First-principles data

crystal  space group  functional  volume per atom [Å³/atom]
tetragonal Al2CuTa  P4/mmm  LAK  15.1
orthorhombic MgCaBaTe3  Cmcm  PET-MAD-S 1.6 (machine-learned potential)  34.7